Calculations on HfTi₂NiIr₂Al₃ in #38 with r²SCAN yield a bulk modulus B0 of 180 GPa.
Calculations on Rb₃Mn₂I₂Cl₅ in #139 with r²SCAN+U+rVV10 yield an E(VB) − E(VB−1) in the spin channel of the valence-band maximum of 0.00 eV.
Calculations on Mg₄ScS₅ in #139 with r²SCAN yield a formation energy from the elements of -1.73 eV per atom.
With r²SCAN, we obtain for Sc₃Cu₄Si₄ in #71 a Sc 3d PDOS per atom integrated over occupied states of 1.9, a normalized first moment of the occupied Sc 3d projected density of states about EF of -2.06 eV, a Cu 3d PDOS per atom integrated over occupied states of 9.7, a normalized first moment of the occupied Cu 3d projected density of states about EF of -3.86 eV, a Si 3p PDOS per atom integrated over occupied states of 3.4 and a normalized first moment of the occupied Si 3p projected density of states about EF of -3.30 eV.
Calculations on MgPt₂Al₅ in #71 with r²SCAN yield a mean atomic volume of 17.1 Å³/atom.
With r²SCAN, we obtain for ZrRu₂IrB in #123 a R at λ = 450 nm of 56 %, a R at λ = 550 nm of 46 %, a R at λ = 633 nm of 46 % and a R at λ = 650 nm of 46 %.
With r²SCAN+rVV10, we obtain for hydrodresserite (BaAl₂(CO₃)₂(OH)₄·3H₂O) a hole effective mass at 17° from the a axis of 5.4 mₑ, a hole effective mass at 16° from the normal to the ab plane of 12 mₑ and a hole effective mass mh* at 9° from [010] of 35 mₑ.
Calculations on La₃Ni₃Bi in #176 with r²SCAN yield an interband part of Im ε(ω) at a photon energy of 0.5 eV of 34, an interband part of Im ε(ω) at a photon energy of 0.75 eV of 29, an interband part of Im ε(ω) at a photon energy of 1 eV of 25, an interband part of Im ε(ω) at a photon energy of 1.25 eV of 26, an interband part of Im ε(ω) at a photon energy of 1.5 eV of 25 and an interband part of Im ε(ω) at a photon energy of 2 eV of 20.
With r²SCAN, we obtain for Sc₅SbSe₄ in #71 a nearest-neighbour Sc–Se distance of 2.72 Å and a nearest-neighbour Sc–Sb distance of 2.78 Å.
With r²SCAN+rVV10, we obtain for AsOF in #4 a nearest-neighbour As–F distance of 1.77 Å and a nearest-neighbour As–O distance of 1.78 Å.
Calculations on Au₃P₁₁ in #8 with r²SCAN yield a nearest-neighbour P–P distance of 2.19 Å and a nearest-neighbour Au–P distance of 2.36 Å.
Calculations on GdY₂Mg₃HgAl₂ in #38 with r²SCAN yield a Gd-site μ_spin magnitude (incl. SOC) of 7.19 μ_B.